TiNbGe2Si2 (110) surface (space group F222, #22), film thickness 8.5 Å by DFT (PBEsol) => ⟨d_NN⟩ 2.541 Å, film thickness measured between the outermost atomic centers 7.626 Å, minimum interatomic distance 2.501 Å